DFT results

compound  symmetry  system  method  remark  substitution energy [eV]
triclinic Pb₄S₂SeTe  P1̄  bismuth-on-tellurium substitution, 1 in 4  DFT-HSE06  doubtful: it includes the strain energy of another functional's geometry  1.97